DFT results

| formula | space group | case | functional | remark | result |
|---|---|---|---|---|---|
| zero-bias MIM junction of FE ZrO₂(001) (Pca2_1) with W(110) on both sides | - | 8 cation planes thick, bcc W strained to fit the film, abrupt single-domain model, polarization counted from cubic fluorite, with 1/2 O removed and 1/2 N added for each outermost cation at its top interface, polarized away from the top interface, planes counted from the interface that the polarization points away from | r²SCAN+rVV10 | not checked against measurements | average cation Bader charge in cation layer 7 2.67 e; average cation Bader charge in cation layer 8 2.28 e |
| Ge diffusion along the Cu(111)/N-terminated WC-type TaN(0001) coincidence interface | - | periodic interface cell with 4:3 surface cells, 30° between the lattices, TaN strain -0.6% × -0.6% | RPBE | the same calculation in r2SCAN missed its lab check; an idealized interface | activation energy for diffusion along [1̄01] (including any defect formation energy) 0.83 eV; activation energy for diffusion along [12̄1] (including any defect formation energy) 0.83 eV; activation energy difference relative to bulk diffusion, along the easiest direction -0.69 eV; segregation-corrected activation energy difference, Q_gb + E_seg − Q_bulk (easiest direction) -0.74 eV |
| substitutional nitrogen (N_O) near the interface in an amorphous Al₂O₃-on-InGaZnO₄ stack, both layers amorphous | - | 1.4 Å into the amorphous Al2O3 from interface 2, at a site bonded to 3 Al, Fermi level at the VBM of amorphous InGaZnO4, against N2 molecules and O2 molecules | DFT-HSE06 | one site in one model; includes a wider rearrangement of the stack; not converged with the cell's size; an unsure charge correction; not checked against measurements | defect formation energy E_f for q = +5 -2.83 eV; defect formation energy E_f for q = +4 -1.49 eV |
| zinc-blende Si₀.₅Ge₀.₅ | F4̄3m | missing Ge atom complexed with a substitutional B impurity at the Ge site (VGe–BGe), ordered-alloy cell, N↑ − N↓ equivalent to 1 μB with defect charge 0 and 0 μB with defect charge -1 | DFT-r2SCAN | the same atoms are lower as another defect; the spin is unsure; a lower electronic state was found; from an extrapolated curve; such values missed their lab check | relaxation energy in charge state 0, from the equilibrium geometry of charge state -1 0.26 eV; S (q = 0, from the q = -1 geometry) 19 |
| O in an interstitial site of the Σ3 (112)[11̄0] symmetrical tilt boundary in CsCl-structured NiAl | - | areal solute density 1/0.80 nm⁻² | DFT-r2SCAN | not checked against measurements | Rice-Wang embrittlement energy per solute atom, signed negative for embrittlers and positive for cohesion enhancers, solute not redistributed after cleavage -1.90 eV; W_sep(segregated) − W_sep(clean), as-cleaved solute position -0.38 J/m²; ΔE_FS, interstitial solute from bulk NiAl to the cleaved surface, solute not relocated after cleavage (negative if bound) -2.97 eV |
| α-cristobalite SiO₂(101) surface with 4.9 single silanol groups per nm² | - | band of the O-H stretch of weakly hydrogen-bonded OH bonded to Hf and Si (one mode per cell) at the reacting site after the step In-O-H* + HfCl4 → In-O-HfCl3* + HCl (earlier: InMe3 binds at O-H and loses Me as CH4, then H2O replaces the grafted group's Me with OH, releasing CH4 (twice)), slab model with a cell area of 1.6 nm² | DFT-PBEsol | not checked against measurements; another conformer than in r2SCAN+rVV10; the product may have lower forms; rough, from few k-points | in-plane IR intensity per cell (x + y) 1200 km/mol |
| polar o-phase (Pca21) Hf₀.₅Zr₀.₅O₂ containing uncompensated O vacancies at a site concentration of 3.12% | - | film orientation (001), biaxial strain -2%, one Hf₁₆Zr₁₆O₆₂ SQS, switching path: uniform, via Pbcm, oxygen through the cation planes | DFT (LDA) | not checked against measurements | polarization switching barrier 114.0 meV per formula unit; energy of the switched state relative to the initial state, with the dopant sites unchanged 2.1 meV per formula unit; ½ΔP on switching, c-axis component 65.1 μC/cm² |
| bulk ScF3 | Pm-3m | etch reaction ScF3(s) + 3 HNMe2(g) → Sc(NMe2)3(g) + 3 HF(g) | r²SCAN+rVV10 | - | overall reaction energy per removed atom 7.86 eV |
| InGaZnO4 | P2/m | Li on Zn's site next to W on In's site, Ga and Zn ordered in rows, charge 0, spin 1, on the In site with 6 O at a mean 2.19 Å, about C1 symmetry, nucleus: Li with 4 O at 1.96 to 2.05 Å, part of the defect, 3.51 Å from the atom with the most spin | r²SCAN on HSE06 geometries | sensitive to the k-mesh | ⁷Li isotropic hyperfine coupling constant 0.16 MHz; axial component b of the ⁷Li hyperfine tensor (A∥ = A_iso + 2b) 0.66 MHz; C_Q(⁷Li) -0.08 MHz; spin-up minus spin-down electron count in the atom's Voronoi cell 0.001 electrons |
| solid Mo(C11H19N2)4 (C11H19N2 has SMILES CC(C)(C)c1cc(C(C)(C)C)[n-]n1) | - | molecular crystal, SG C2/c, 2 f.u./primitive cell | rev-vdW-DF2 | this method missed its lab check on differences between like compounds; this functional's sublimation energies depend on the pseudopotentials | ΔE_sub (static, no vibrations) 189.8 kJ/mol; estimated sublimation enthalpy ΔH_sub at 298 K (static ΔE_sub − 2RT) 184.9 kJ/mol; crystal dissociation energy into unrelaxed monomers 197.1 kJ/mol; ΔE_intra (crystal conformation → relaxed gas-phase conformation) -7.2 kJ/mol |
| non-crystalline In-Zn oxide of metal composition In:Zn = 1:5 | - | Zn atom (bonded to 4 O; 3.25 Å from the defect) at interstitial H (charge -1; as H on metal; nearest metals Zn at 1.6 Å, Zn at 1.8 Å, Zn at 2.2 Å, Zn at 3.3 Å and Zn at 3.3 Å) | HSE06 on r²SCAN geometries | such values missed their lab check; a learned potential made the glass; usually not the lowest form at this charge; includes a lasting rearrangement of the glass | electric quadrupole interaction constant C_Q(⁶⁷Zn) -15.8 MHz |
| Ga₂O₃ (amorphous) | - | O atom (neighbours Ga at 1.87 Å (which has 4 O), Ga at 1.91 Å (4 O), Ga at 1.92 Å (3 O); 3.22 Å from the defect) at an O vacancy (charge 0; the missing O was bonded to 3 Ga; nearest metals Ga at 1.4 Å, Ga at 1.7 Å, Ga at 2.5 Å, Ga at 3.3 Å and Ga at 3.4 Å) | DFT-r2SCAN | such values missed their lab check; a learned potential made the glass | ¹⁷O NMR quadrupolar coupling parameter C_Q 4.64 MHz; EFG asymmetry parameter η 0.77 |